Computed values

Compound; Symmetry; System; Method; Remark; Initial-state La 3d binding-energy shift from the perfect crystal (one atom 2.6 Å from the defect's centre) [eV]; Initial-state La 3d binding-energy shift from the perfect crystal (one atom 2.8 Å from the defect's centre) [eV]; Initial-state La 3d binding-energy shift from the perfect crystal (one atom 3.0 Å from the defect's centre) [eV]; Initial-state La 3d binding-energy shift from the perfect crystal (one atom 4.4 Å from the defect's centre) [eV]; Initial-state La 3d binding-energy shift from the perfect crystal (one atom 4.7 Å from the defect's centre) [eV]; Initial-state La 3d binding-energy shift from the perfect crystal (one atom 4.8 Å from the defect's centre) [eV]
hexagonal La2O3; P-3m1; Al on La's site next to Ge on La's site, charge -3; r²SCAN; such values missed their lab check, which had only other elements; 0.07; 0.09; -0.20; -0.41; -0.04; -0.26